Computed values

When the reaction [C2H2N3]* + HfCp(NMe2)3 → NMe2* + [C2H2N3]Hf(C5H5)(NMe2)2* (HfCp(NMe2)3 = (cyclopentadienyl)tris(dimethylamido)hafnium) at a full inhibitor layer of 1,2,4-triazole (bound by triazole + OH* → C2H2N3* + H2O; 4.2 per nm²), less one molecule per cell, on amorphous HfO2 with 6.7 OH per nm² (1.19 nm² cell) is calculated with rev-vdW-DF2//r2SCAN+rVV10 (remark: not checked against measurements; an unconfirmed saddle; one patch of a glass that a learned potential made), the transition-state energy (relative to the separated reactants) is 0.68 eV and the activation barrier (from the adsorbed state) is 1.55 eV.